According to PBEsol + Landauer transport, Mo at the (10-13)[1-210] symmetric tilt grain boundary in hcp Ru (substituting for Ru, 4.5 solute atoms per nm²) (remark: the same calculation in r2SCAN missed its lab check on pure metals' clean boundaries; may not be converged) has an excess specific resistance relative to the clean boundary of 0.076 fΩ m², an ASR (area-specific resistance) of 0.396 fΩ m², an average electron reflection coefficient of 40.9 % and a Landauer conductance per unit cross-sectional area of 1.033 ×10¹⁵ S/m².
According to transition-state theory on optB88-vdW//r²SCAN+rVV10, the reaction HfCp(OMe)3 → Hf(C5H5)(OMe)2* + OMe* (HfCp(OMe)3 = (cyclopentadienyl)trimethoxohafnium) at a full inhibitor layer of acetic acid (bound by AcOH → C2H3O2* + ½ H2; 7.4 per nm²) on W (110), bare (10 Pa gas pressure, 1.48 nm² cell) (remark: not checked against measurements; from a constrained structure, not a true saddle; with estimated vibrations) has a log10 of the forward rate constant from the adsorbed state (s⁻¹) at 250 °C of -59.5.
At the transition-state theory with Eckart tunneling on PW6B95-D3(BJ)//ωB97X-D3(BJ) level, the gas-phase oxygen transfer Ir(acac) + N2O → IrO(acac) + N2 (acac: acetylacetonate) (remark: the same calculation in ωB97M-V missed its lab check on rates; in ωB97M-V at 300 °C it's limited by collisions, so only an upper bound; needs a change of spin, so may be far slower; overstated, as the saddle lies below the reactants; strong spin-orbit coupling is left out) shows a log10 of the high-pressure-limit rate constant (cm³ molecule⁻¹ s⁻¹) for the singlet pathway at 100 °C of -9.4, a log10 of the high-pressure-limit rate constant (cm³ molecule⁻¹ s⁻¹) for the singlet pathway at 200 °C of -9.4, a log10 of the high-pressure-limit rate constant (cm³ molecule⁻¹ s⁻¹) for the singlet pathway at 300 °C of -9.4 and a log10 of the high-pressure-limit rate constant (cm³ molecule⁻¹ s⁻¹) for the singlet pathway at 400 °C of -9.6.
At the RPBE//rev-vdW-DF2 level, the reaction IrF2* + H* → IrF* + HF* on the Al/Ir-terminated IrAl(110) surface (remark: the surface itself rearranges; a lower path, on which other bonds change too, may exist; only an estimate, as no saddle converged; further bonds break past the saddle) shows an activation energy Ea (reference: reactants adsorbed separately) of 1.53 eV.
At the rev-vdW-DF2 level, the band of the rock of CH3 bonded to C (mixed with the skeletal bend at N bonded to two C and Hf; skeletal bend at Hf bonded to Ge and three N; the 4th highest in wavenumber of 4 such; 2 modes per cell) at the reacting site after the step Ge-H* + Hf(NEtMe)4 → Ge-Hf(NEtMe)3* + HNEtMe on H–Ge(100)(2×1) with one Ge–H bond per dimer atom (1.3 nm² per periodic cell) (remark: not checked against measurements; the product may have lower forms) shows an absolute IR intensity A per cell (E-field perpendicular to the surface) of 1.2 km/mol.
At the r²SCAN on HSE06 geometries level, C-site O in 4H-SiC (4H polytype, charge +1, spin 1/2, on the hexagonal site of C, about Cs symmetry, nucleus: O with 3 Si at 1.83 to 1.85 Å, part of the defect, 2.6 Å from the atom with the most spin) (remark: in a test radical the isotropic part was over 25% off the all-electron value) shows a ¹⁷O Fermi contact term of -197 MHz and an anisotropic ¹⁷O hyperfine coupling constant b (A∥ = a + 2b) of -8.60 MHz.
According to r²SCAN+rVV10//rev-vdW-DF2, the elementary step HfHNCl* → HfHN* + Cl* at the Hf/N-terminated (100) surface of HfN (remark: this method puts whole depositions too far uphill; the program warned about an electronic state) has an energy of reaction with all species adsorbed separately of 0.50 eV.
At the HSE06 hybrid DFT level, tetragonal (P42/nmc) ZrO2 with La on 6.25% of the cation sites and H on 3.12% of the anion sites (stress-free, one quasi-random Zr30La2O62H2 cell) (remark: the same calculation in r2SCAN+rVV10 missed its lab check) shows a mean strain-clamped static permittivity, electronic plus ionic of 58.0, a smallest principal value of εr^S (static) of 20.9, a median principal value of the static relative permittivity tensor, constant strain of 67.8 and a largest principal static relative permittivity ε^S of 85.3.
At the r²SCAN+rVV10 level, a free-standing (111) slab of monoclinic (P21/c) ZrO2 with 5 cation layers (added O coverage of 4 per 49 Å² on each face, bound as peroxide) (remark: not checked against measurements) shows a mean bond length of peroxide O bound to 2 cations (at the surface) of 2.20 Å, a mean Bader charge of peroxide O bound to 2 cations (at the surface) of -0.66 e, a mean bond length of peroxide O bound to 3 cations (at the surface) of 2.22 Å and a mean Bader charge of peroxide O bound to 3 cations (at the surface) of -0.79 e.
According to RPBE, tantalum atom in place of scandium at the Σ5 [001](210) symmetric tilt grain boundary in L12 Al3Sc (A = 1.12 nm² per solute) (remark: not checked against measurements) has a segregation energy at the most stable site, relative to a substitutional site in bulk Al3Sc (negative = favorable segregation) of -0.14 eV.
According to transition-state theory on optB88-vdW//r²SCAN+rVV10, dicarbonyl(methylcyclopentadienyl)(nitrosyl)molybdenum adsorbed on TiN(111) ending in a complete oxygen layer at the would-be nitrogen sites, with every third O atom bonded to H (in-plane cell area 0.93 nm²) (remark: not checked against measurements) has an activation energy for molecular desorption from the Arrhenius equation at 250 °C of 0.92 eV, a log10(k_des/s⁻¹) for molecular desorption at 150 °C of 7.2, a log10(k_des/s⁻¹) for molecular desorption at 250 °C of 9.3, a log10(k_des/s⁻¹) for molecular desorption at 350 °C of 10.7 and a log10(k_des/s⁻¹) for molecular desorption at 450 °C of 11.7.
According to RPBE//rev-vdW-DF2, an adlayer of C6H6 on Si/Ti-terminated C54-TiSi2(131) (axes a < b < c) (1.84 nm² cell) (remark: not checked against measurements) has an E_ads per adsorbate at 0.5 nm⁻² (average, negative = bound) of -0.12 eV, an E_ads per adsorbate at 1.1 nm⁻² (average, negative = bound) of -0.08 eV, an E_ads per adsorbate at 1.6 nm⁻² (average, negative = bound) of 0.03 eV, an E_ads per adsorbate at 2.2 nm⁻² (average, negative = bound) of 0.08 eV and an E_ads per adsorbate at 2.7 nm⁻² (average, negative = bound) of 0.14 eV.
According to rev-vdW-DF2, the surface reaction SiH2Cl2(ads) → SiH2Cl(ads) + Cl(ads) on Ni/Si-terminated NiSi(111) with 2.6 Si adatoms per nm² (slab cell with a surface area of 1.16 nm²) (remark: not checked against measurements) has an energy of reaction with all species adsorbed separately of -0.71 eV.
At the ωB97M-V/SMD//B3LYP-D4 level, the intermediate in the aqueous oxidation of the Si-Si bond of Si(OSiH3)2(SiH3)-SiH3 (a cluster model of silicon under its native oxide) by H2O2 (3 further explicit waters, etchant at 1 mol/L, multistep oxidation; at this point: adduct) shows a Si-Si WBO (bond to leaving group) of 0.90, an IAO charge on the central Si atom of 1.06 e and a net atomic charge of the leaving Si from IAO population analysis of 0.32 e.
According to ωB97M-V//ωB97X-D3(BJ), the gas-phase dissociative ionization e⁻ + ZnMe2(PH3) → ZnMe(PH3) + CH3⁺ + 2 e⁻ (remark: not checked against measurements) has a thermochemical onset at 0 K of 12.93 eV.
According to a collision-limit estimate on ωB97M-V//PBE0-D3(BJ), the gas-phase reaction PbCl3 → PbCl2 + Cl (remark: not checked against measurements) has an upper-bound log10 k(p→∞) at 200 °C, with k in s⁻¹ of 4.6, an upper-bound log10 k(p→∞) at 300 °C, with k in s⁻¹ of 6.7 and an upper-bound log10 k(p→∞) at 400 °C, with k in s⁻¹ of 8.1.
At the HSE06 hybrid DFT level, a substitutional S impurity in c-Si (spin-polarized, total moment 0 μB at charge state +2 and 1 μB at charge state +1) (remark: such values missed their lab check) shows an emission linewidth at 0 K for electron capture by the +2 charge state of 0.08 eV and an emission linewidth at 0 K for hole capture by the +1 charge state of 0.08 eV.
At the RPBE//rev-vdW-DF2 level, CHCHCHCHCH/Rh(111) (remark: the same calculation in rev-vdW-DF2 missed its lab check) shows a reaction energy of formation from gaseous CH4 and gaseous H2 of 6.01 eV.
At the r²SCAN-D4//PBE0-D3(BJ) level, the gas-phase reaction AlH2(OSiMe3) → AlH + SiMe3(OH) (remark: not checked against measurements) shows an enthalpy of activation at 298 K (one step) of 296.4 kJ mol⁻¹.
At the r²SCAN ΔSCF on r²SCAN+rVV10 geometries level, a Co atom (bonded to 7 C, and to Si of the surface) of intact adsorbed CoCp(CO)2 on bare CoSi2(111) slab whose topmost trilayer is Si–Co–Si (adsorbed at an areal density of 0.91/nm²) (remark: its lab check passed, but had no case like this; partly dissociated, with a bond stretched by over 18%; its calibration, in a metal, may not carry over; less sure for a transition metal in a compound) shows a Co 2p3/2 core-level binding energy relative to EF (calibrated against one experimental peak) of 779.62 eV.
According to RPBE//rev-vdW-DF2, CH2 on CH/Ir(111) at a precoverage of 7.8 CH/nm² (slab cell with a surface area of 1.03 nm²) (remark: the same calculation in rev-vdW-DF2 missed its lab check on clean surfaces; an adsorbed state may be short-lived) has an E_ads − E_ads(clean surface), positive if weaker of 0.37 eV.
According to HSE06 hybrid DFT, F added to a threefold-coordinated C atom (bonded to three Si) near the interface of SiO2 with the polar surfaces of 4H-SiC (model 3) (C-face (000-1) 4H-SiC under study at interface 2 with SiO2, defect depth 0.9 Å in the 4H-SiC) (remark: one site in one model; a lower structure may be missing; a nearby site is lower; a lower state of another sort isn't counted; includes a wider rearrangement of the stack; this method missed its lab check) has an E(0/-2) − EV in terms of the 4H-SiC valence band edge of 3.01 eV.
According to r²SCAN ΔSCF on r²SCAN+rVV10 geometries, a Mo atom (bonded to 4 N) of gaseous bis(tert-butylimido)bis(dimethylamido)molybdenum (Mo(NtBu)2(NMe2)2) (isolated-molecule calculation) (remark: its lab check passed, but lacked some of these elements; less sure for a transition metal in a compound) has a core-level Mo 3d5/2 binding-energy shift (relative to Mo bonded to 6 C in gaseous hexacarbonylmolybdenum) of 0.33 eV, an initial-state part of the Mo 3d5/2 shift (relative to Mo bonded to 6 C in gaseous hexacarbonylmolybdenum) of 0.46 eV and a final-state (screening) part of the Mo 3d5/2 shift (relative to Mo bonded to 6 C in gaseous hexacarbonylmolybdenum) of -0.13 eV.
At the binary-encounter-Bethe (BEB) theory on Hartree-Fock orbitals with an ωB97M-V threshold level, gaseous AuCl(N2) (name: chloro(dinitrogen)gold) (remark: not checked against measurements; Hartree-Fock's electronic state may differ from DFT's) shows a total cross section for ionization by electron impact at 100 eV of 11.3 Å², a total cross section for ionization by electron impact at 200 eV of 9.25 Å², a total cross section for ionization by electron impact at 500 eV of 5.60 Å² and a total cross section for ionization by electron impact at 1000 eV of 3.44 Å².